DFT results

compound, space group, system, theory, remark, result, measured
Sb3Te4, No. 166, -, r2SCAN+D4, -, net magnetization 0.00 μ_B/atom, -
Ta5N6, No. 193, -, DFT (PBEsol), -, computed bandgap 0.00 eV, -
ScMgGa2, No. 38, -, r2SCAN meta-GGA, -, bulk modulus 70 GPa, -
YZnGa, No. 194, -, r2SCAN meta-GGA, -, volume per atom 20.1 Å^3/atom, -
orthorhombic MnNiGe, -, -, r2SCAN meta-GGA, -, formation energy of the most stable exchange antisite pair 1.11 eV, -
La5Al9(01-18) surface, No. 166, -, r2SCAN meta-GGA, -, electron work function 2.88 eV, -
InVO4-III, -, -, r2SCAN meta-GGA, -, self-trapped electron level depth 1.40 eV; self-trapping energy EST for electrons 0.49 eV, -
BaSrMgWO6, F-43m, (111) surface, r2SCAN meta-GGA, -, surface energy γ 1.30 J/m², -
NbZn5(010) surface, No. 65, -, r2SCAN meta-GGA, -, surface energy γ 1.16 J/m², -
MgBr2, No. 164, -, r2SCAN+rVV10, -, theoretical density 3.85 g/cm3; signed distance to the hull of all other phases (positive above) -929 meV per atom; cohesive energy Ec 3.30 eV/atom, "density = 3.7 g/cm³ (298 K), cohesive energy = 3.12 eV per atom (heats of formation)"
In32AsP31, No. 215, -, r2SCAN+rVV10, -, E_f -0.35 eV/atom, -
Ba6Sc2Al4O15, No. 9, -, r2SCAN meta-GGA, -, theoretical density 5.29 g/cm3; signed distance to the hull of all other phases (positive above) 90 meV per atom; cohesive energy Ec 6.09 eV/atom, -
1T-Gd2CCl2, No. 164, -, r2SCAN+rVV10, -, shear elastic modulus 23 GPa; Young's modulus E 58 GPa, -
Tl3S4, No. 166, -, r2SCAN+rVV10, -, bulk modulus 43 GPa, -
Ba4CdSn11O16, No. 6, -, r2SCANh, -, E_f -1.79 eV/atom, -
LaAl2(10-11) surface, No. 191, -, r2SCAN meta-GGA, -, electron work function 3.68 eV, -
HoB, No. 63, -, r2SCAN+D4, -, E_f -0.49 eV/atom, -
CeCu3Al2, No. 65, -, r2SCAN meta-GGA, -, current spin polarisation (positive for majority spin) 0.00 %; ħω_p (minimum over directions) 3.47 eV; largest principal value of the plasma frequency tensor 3.82 eV; resistivity–mean free path product 15.5 10⁻¹⁶ Ω m²; best-axis ρλ product 14.7 10⁻¹⁶ Ω m²; resistivity scaling figure of merit ρ0 × λ (worst axis) 16.8 10⁻¹⁶ Ω m², -
Mn6FeSnN2, No. 225, -, r2SCAN meta-GGA, -, net magnetization 2.23 μ_B/atom, -
Hf5BN4, I4/m, -, r2SCAN+rVV10, -, net magnetization 0.00 μ_B/atom, -
Hf2Zn3Al, No. 166, -, r2SCAN meta-GGA, the magnetic order is undecided, net magnetization 0.00 μ_B/atom, -
Nd5Ta2O12(10-1) surface, No. 12, -, r2SCAN meta-GGA, -, surface energy γ 1.11 J/m², -
Rh3SnB, No. 127, -, r2SCAN meta-GGA, -, E_f -0.45 eV/atom, -
ordered Fe3Ge0.5Si0.5(112) surface, No. 123, -, r2SCAN meta-GGA, -, electron work function 4.62 eV, -